DFT results

| formula | symmetry | case | functional | substitution energy [eV] |
|---|---|---|---|---|
| FeCr3Nb2 | R-3m | Sc_Nb center, substituted fraction x = 1/8 | r2SCAN meta-GGA | 0.43 |